| Compound | Symmetry | System | Functional | Result |
|---|---|---|---|---|
| monoclinic MgGaAlSe2Te2 | C2, No. 5 | - | PET-MAD-S 1.6 (machine-learned potential) | lowest optical phonon at the zone centre (negative if imaginary) 60.51 cm⁻¹ |
| rhombohedral HfSeH2 | R3m, No. 160 | - | PBEsol | lowest optical phonon at the zone centre (negative if imaginary) 170.3 cm⁻¹ |
| Pt4S2Se5Te | P3m1 | +1.5% biaxial strain in the (0001) plane | r²SCAN+D3(BJ) | lowest optical phonon at the zone centre (negative if imaginary) 23.42 cm⁻¹ |
| rhombohedral perovskite LaGaO3 | - | under uniaxial strain of -1% in the [0001] direction | PBEsol | lowest optical phonon at the zone centre (negative if imaginary) 39.36 cm⁻¹ |
| V2GaC | P63/mmc | - | PET-OMat-S (machine-learned potential) | lowest optical phonon at the zone centre (negative if imaginary) 101.0 cm⁻¹ |
| orthorhombic Rb4I3BrF4 | Amm2, No. 38 | under uniaxial strain of +1% in the [001] direction | r2SCAN | lowest optical phonon at the zone centre (negative if imaginary) 26.38 cm⁻¹; mean electronic relative permittivity 2.809; long-wavelength refractive index (mean over directions) 1.676 |
| tetragonal LaCoSi | I4_1md, No. 109 | in the unit cell of LaPdSi | MACE-MPA-0 (machine-learned potential) | lowest optical phonon at the zone centre (negative if imaginary) 51.08 cm⁻¹ |
| rhombohedral CsRbK2ZnSb2 | R3m, No. 160 | - | HSE06 | lowest optical phonon at the zone centre (negative if imaginary) 20.72 cm⁻¹ |
| YAuIn | P-62m | - | PBEsol | lowest optical phonon at the zone centre (negative if imaginary) 68.38 cm⁻¹ |
| rhombohedral ordered AlP0.25Sb0.75 | R3m, No. 160 | - | PBEsol | lowest optical phonon at the zone centre (negative if imaginary) 42.24 cm⁻¹ |
| rhombohedral Ba3Lu4O9 | R32, No. 155 | - | PBEsol | lowest optical phonon at the zone centre (negative if imaginary) 17.49 cm⁻¹; mean electronic relative permittivity 4.420; long-wavelength refractive index (mean over directions) 2.102; birefringence (extraordinary less ordinary index) 0.048 |
| trigonal InSiS3 | P-31m, No. 162 | -1% (0001) biaxial strain | LDA | lowest optical phonon at the zone centre (negative if imaginary) 52.19 cm⁻¹ |